LaNbGa (P4/nmm, tetragonal) by r2SCAN meta-GGA -> mean Bader charge (La) 1.21 e, mean Bader charge (Nb) 0.27 e, mean Bader charge (Ga) -1.48 e
Li2TlMnCl8 (P-1, triclinic) by r²SCAN+U shifted to the HSE06 gap -> refractive index at long wavelengths 1.96, electronic permittivity 3.83, refractive index at 589 nm 2.21, birefringence at long wavelengths 0.332, birefringence at 589 nm 0.728, onset of direct absorption at 1 per μm 2.15 eV
ZrCo2Ga3 (P6/mmm) by r2SCAN meta-GGA -> reflectance (450 nm) 40 %, reflectance (550 nm) 46 %, reflectance (633 nm) 50 %, reflectance (650 nm) 51 %
MnNiZn (Imm2, orthorhombic) by r2SCAN meta-GGA -> bulk modulus 134 GPa
Cs4AlSbCl12 (P4/mmm, tetragonal) by r²SCAN+rVV10 -> electron density of states mass 1.3 m_e, effective density of conduction states at 300 K 3.7e+19 per cm³, distance to the next conduction band 3.95 eV, hole mass 2.7 m_e, hole density of states mass 3.7 m_e, effective density of valence states at 300 K 1.8e+20 per cm³
rock-salt magnesium sulphide (Fm-3m, cubic) by r2SCAN meta-GGA -> elastic constant (C11) 151 GPa, elastic constant (C12) 44.0 GPa, elastic constant (C44) 60.2 GPa
Y4Ni3Al (Pmm2) by r2SCAN meta-GGA -> electrons per atom (filled shells, Y 4d) 2.1, band centre from the Fermi level (filled shells, Y 4d) -1.85 eV, electrons per atom (filled shells, Ni 3d) 8.9, band centre from the Fermi level (filled shells, Ni 3d) -1.82 eV, electrons per atom (filled shells, Al 3p) 2.4, band centre from the Fermi level (filled shells, Al 3p) -1.99 eV
CsGa(SeO4)2 (P-3, trigonal) by r2SCAN meta-GGA -> distance to the next valence band 0.00 eV